With AM05, we obtain for a Ga dopant on an In site (Ga_In) (site 4 of 4) in In2BAs3 (space group No. 156) (substituted fraction x = 1/16) (remark: doubtful: it includes the strain energy of another functional's geometry) a substitution energy of -0.47 eV.